Calculated properties

calcium zirconium nitride (CaZrN2) in R-3m, neutral H in an interstitial position, 28-atom cell, from the pure elements / r2SCAN+D3(BJ)-ATM / E_form 0.78 eV
zirconium titanium nitride (Zr3TiN4) in I4/mmm / r2SCAN meta-GGA / volume per atom 11.5 A^3/atom
2H-TaS2, Te replacing S, 1 in 16 / SCAN+rVV10 (remark: doubtful: the cells may differ in a second way, such as a distortion that only some of them made, so their differences needn't come from the stated change) / average DOS within approximately ±0.4 eV of the Fermi level 0.557 states/eV per atom
thallium bromide (TlBr) in P63/mmc, Zn replacing Tl, 1 in 18 / HSE06+SOC / calculated width of the largest electronic gap close to EF 1.415 eV / calculated energy separation between the highest filled and lowest empty states 0.903 eV / total magnetization of the cell 0.990 Bohr magnetons / largest local magnetic moment (spin contribution) 0.183 Bohr magnetons / maximum absolute site-resolved orbital moment m_orb 0.005 Bohr magnetons; vs experimental value: undoped TlBr (CsCl type, Pm-3m): band gap 2.68 eV (indirect)
intermetallic MgPt5Al2 (100) in I4/mmm, 8.0 Å film / HSE12 / average DOS within approximately ±0.2 eV of the Fermi level 0.291 states/eV per atom
HfTa2NbC4 in R3m, (11-20) surface, 4.8 Å film / r2SCAN meta-GGA / average DOS within approximately ±0.2 eV of the Fermi level 0.523 states/eV per atom
Al2Cu2Pd2TiZr in P-4m2, vanadium replacing Ti, 1 in 4 / HSE06 hybrid DFT / average DOS within approximately ±0.4 eV of the Fermi level 0.286 states/eV per atom
Ba2PoMnO6 (110) in Fm-3m, 5.8 Å film / PBEsol+SOC (remark: not the ground state) / largest local magnetic moment (spin contribution) 2.499 Bohr magnetons / maximum absolute site-resolved orbital moment m_orb 0.010 Bohr magnetons